Calculated properties

We ran GGA-PBE on Ba substituting for Rb (Ba_Rb) in elpasolite Rb2NaFeF6 (site fraction 1/8) and found that its net spin moment of the cell is 19 μB and its largest spin moment on one atom is 4.051 μB.